Simulation summary

We ran RPBE on rescaled r²SCAN geometries on a neutral Vac(Ru) center in Ru2Al3 (space group I4/mmm, #139) (removed Ru referred to the pure element) (remark: not checked against measurements) and found that its E_form is 2.34 eV.
When a neutral Vac(Al) center in ScAl (space group Pm-3m, #221) (removed Al referred to the pure element) is calculated with RPBE on rescaled r²SCAN geometries (remark: not checked against measurements), the E_form is 1.26 eV.
We ran PBEsol on rescaled r²SCAN geometries on a neutral Vac(Ni) center in NiSi (space group Pnma, #62) (removed Ni referred to the pure element) (remark: not checked against measurements) and found that its E_form is 2.08 eV.
We ran r²SCAN+rVV10 on rescaled r²SCAN geometries on a neutral Ta vacancy in TaN (space group P-6m2) (removed Ta referred to the pure element) (remark: not checked against measurements) and found that its E_form is 3.87 eV.
We ran r²SCAN+rVV10 on rescaled r²SCAN geometries on a neutral Al vacancy in V2AlC (space group P63/mmc) (removed Al referred to the pure element) (remark: not checked against measurements) and found that its E_form is 3.13 eV.
We ran r²SCAN+rVV10 on rescaled r²SCAN geometries on a neutral Vac(Ti) center in TiAl3 (space group I4/mmm, #139) (removed Ti referred to the pure element) (remark: not checked against measurements) and found that its E_form is 2.78 eV.
When a neutral Vac(Al) center in CoAl (space group Pm-3m, #221) (removed Al referred to the pure element) is calculated with PBEsol on rescaled r²SCAN geometries (remark: not checked against measurements; run without spin, though r2SCAN would give the crystal moments), the E_form is 3.20 eV.
When a neutral Au vacancy in AuAl2 (space group Fm-3m) (removed Au referred to the pure element) is calculated with r²SCAN+rVV10 on rescaled r²SCAN geometries (remark: not checked against measurements), the E_form is 3.07 eV.
When a neutral Vac(N) center in Ti2N (space group P42/mnm, #136) (removed N referred to the pure element) is calculated with PBEsol on rescaled r²SCAN geometries (remark: not checked against measurements), the E_form is 4.70 eV.
We ran DFT-r2SCAN on a neutral Vac(Al) center in Mo3Al (space group Pm-3n, #223) (removed Al referred to the pure element) (remark: not checked against measurements) and found that its E_form is 3.80 eV.
We ran DFT-r2SCAN on a neutral Hf vacancy in HfC (space group Fm-3m) (reconstructed, with host C displaced off the lattice sites, removed Hf referred to the pure element) (remark: not checked against measurements) and found that its E_form is 9.20 eV.
When a neutral Vac(N) center in Ta2N (space group P-31m, #162) (the lowest of the inequivalent N sites, removed N referred to the pure element) is calculated with r²SCAN+rVV10 on rescaled r²SCAN geometries (remark: not checked against measurements), the E_form is 3.51 eV.
We ran RPBE on rescaled r²SCAN geometries on a neutral Vac(B) center in TaB2 (space group P6/mmm, #191) (removed B referred to the pure element) (remark: not checked against measurements; the real crystal is probably full of vacancies, unlike this ideal one) and found that its E_form is -0.53 eV.
When a neutral Si vacancy in VSi2 (space group P6222) (removed Si referred to the pure element) is calculated with PBEsol on rescaled r²SCAN geometries (remark: not checked against measurements), the E_form is 2.53 eV.
When a neutral Vac(Cu) center in Cu (space group Fm-3m, #225) is calculated with DFT-r2SCAN (remark: not checked against measurements), the E_form is 1.16 eV. Measurements on Cu (Fm-3m) find a vacancy formation energy of 1.17 eV (formation entropy assumed 1.5k, dilatometry and X-ray diffraction).
When a neutral Va(C) center in VC (space group Fm-3m, #225) (removed C referred to the pure element) is calculated with r²SCAN+rVV10 on rescaled r²SCAN geometries (remark: not checked against measurements; run without spin, though r2SCAN would give the crystal moments), the E_form is -0.45 eV.